PBEsol run on Fe2CaC2 (space group No. 70) finished: formation energy = -0.2 eV/atom
PET-OMAD-S+D3(BJ) (machine-learned potential) run on Hg5CdSe6 (space group No. 157) finished: formation energy = -0.2 eV/atom
PBEsol run on Co8Mo (space group No. 139) finished: formation energy = 0.0 eV/atom
MACE-MPA-0 (machine-learned potential) run on Pt4PdFe4 (space group No. 139) finished: formation energy = -0.2 eV/atom